Compound  Symmetry  Case  Functional  Theoretical band gap [eV]
V$_5$Ru$_2$Fe  I4/mmm  (100) surface, 6.2 Å slab  hybrid DFT (HSE06)  0.0
Ca$_2$Zn$_3$  Immm  (100) surface, 6.6 Å slab  BLYP  0.0